GGA-PBEsol run on Mg4Te5O3 (R3) finished: volume = 19.8 Å³/atom
HSE run on rhombohedral ordered GaP₀.₆Sb₀.₄ (#160), +1% biaxial strain in the (11-20) plane finished: volume = 24.0 Å³/atom